First-principles data

crystal, space group, system, functional, remark, result
monoclinic Zr4P2Se3S, Pm, uniaxial strain ε = -2.25% along [100], r2SCAN+D3(BJ), -, volume 21.6 Å³/atom
tetragonal Zr2RuZn, P4/mmm, -, DFT (r2SCAN), doubtful, mean Fermi velocity 3.748 10⁵ m/s
BaPt2As, I-42d, -, hybrid DFT (HSE06), -, bulk modulus 76 GPa
cubic La6In2NO, Fm-3m, in the La6Al2NO lattice, r2SCAN-L, -, theoretical band gap 0.00 eV
HfPb2, Cmcm, -, hybrid DFT (HSE06), without LO-TO splitting, highest zone-center phonon 128 cm-1
monoclinic Ba2ZnO2Br2, C2/m, -, HISS+SOC, -, transverse speed of sound in a polycrystal 1.891 km/s; elastic Debye temperature 215.2 K
rhombohedral Ag3WO3F3, R3, -, TM, -, electron effective mass 0.59 m_e
fct CoPt, -, uniaxial strain ε = +1% along [001], SevenNet-l3i5 (machine-learned potential), without LO-TO splitting, highest zone-center phonon 219 cm-1